Computed values

With HSE06 ΔSCF on r2SCAN+rVV10 geometries, we obtain for a surface As atom (bonded to 3 Ga, and to Ta of the adsorbate; 0.2 Å below the adsorbate-free surface's top heavy atom) beside intact adsorbed TaCl5 on bare GaAs(110) (coverage 0.74 per nm²) (remark: its lab check passed, but had no case like this) a binding energy offset of the arsenic 3d5/2 photoemission peak from the substrate's own peak of 0.21 eV.